Computed values

MS1 gives RbSiTe2 (space group I4/mcm) a theoretical bandgap energy of 0.0 eV.
DFT-PBEsol predicts that Al5CoNi4 (space group P3m1, No. 156) has a magnetic moment of 0.1 Bohr magnetons per atom.
vdW-DF3-opt1 gives B4CoFe2La2Pt (space group C222, No. 21) (+1.5% [001] uniaxial strain, lateral dimensions fixed) a N(E) within ~0.2 eV of EF of 0.492 states/eV per atom.
DFT-PBEsol gives BiO6Ru2 (space group P-31m, No. 162) (+3% equibiaxial strain in (0001), other strain components zero) an elastic strain energy of 24.96 meV atom⁻¹ and a mean in-plane stress σ∥ (positive = tensile) of 10.66 GPa.
DFT-PBEsol predicts that Ge2Si13Sn (space group P-42m, No. 111) has a bulk modulus B0 of 86 GPa.
DFT-PBEsol gives AlFeSi (space group I4mm, No. 107) (remark: without LO-TO splitting) a highest Γ-point phonon frequency of 492 cm^-1.
DFT-PBEsol gives In3Pt4Y2 (space group P-3m1, No. 164) (remark: doubtful: it relaxed to a cell whose proportions differ from the given one's by over 8%) a ΔEf of -0.8 eV per atom.
HSE06+BSE predicts that CH6N3O4Re (space group P-1, No. 2) has an Eb (lowest direct exciton) of 2.195 eV, a power reflection coefficient at 589 nm of 8.257 % and an optical constant n at 589 nm of 1.806.
PET-OMat-S (machine-learned potential) gives AlCoNiTa (space group F-43m, No. 216) a lowest optical phonon frequency at Γ (imaginary shown as negative) of 109.9 cm^-1.
SCAN0 gives alpha-mercury sulfide (+3% shear, axes [1-100] and [11-20]) a theoretical bandgap energy of 3.4 eV. Experiment gives unstrained HgS (P3121) a band gap of 2.0 eV (red form).
MACE-MPA-0 (machine-learned potential) gives TiIrGe (space group P-6m2) a ΔEf of -0.7 eV per atom.
DFT-PBEsol predicts that S6Sc5 (space group C2/m, No. 12) has a N(E) within ~0.4 eV of EF of 0.391 states/eV per atom.